First-principles data

[DFT-PBEsol] Ti2ZrCN2 (P3m1), (11-20) surface, 7.7 Å film: work function = 3.18 eV
[DFT (LDA)] BaSn5, slab model of the (11-20) surface, about 8 Å thick: work function = 3.92 eV